First-principles data

With DFT-PBE, we obtain for Al1 Bi2 O6 Ru1 in R-3, No. 148 (remark: doubtful: it includes the strain energy of another functional's geometry) an energy of mixing from BiRuO3 and BiAlO3 in the R3c structure of 31.79 meV/atom.